DFT results

We ran HSE on the Co_Ga defect in gallium nitride (charge 0, spin 2, about Cs symmetry, nucleus: Ga with 4 N at 1.94 to 1.96 Å, 3.18 Å from the atom with the most spin, mean of 2 alike) (remark: the isotropic part lacks core polarization) and found that its smallest-magnitude principal value of the ⁶⁹Ga hyperfine tensor is 0.68 MHz, its gallium-69 hyperfine parameter along the principal axis of second-strongest coupling is -1.67 MHz and its gallium-69 hyperfine parameter along the principal axis of strongest coupling is -2.53 MHz.

When the P_O defect in beta-gallium oxide (charge 0, spin 1/2, on the O site with 3 Ga at a mean 1.91 Å, about Cs symmetry, nucleus: Ga with 4 O at 1.84 to 1.87 Å, 3.06 Å from the atom with the most spin, mean of 2 alike) is calculated with HSE (remark: this charge is never the stable one; the isotropic part lacks core polarization), the smallest-magnitude principal value of the ⁶⁹Ga hyperfine tensor is -25.6 MHz, the gallium-69 hyperfine parameter along the principal axis of second-strongest coupling is -29.0 MHz and the gallium-69 hyperfine parameter along the principal axis of strongest coupling is -29.6 MHz.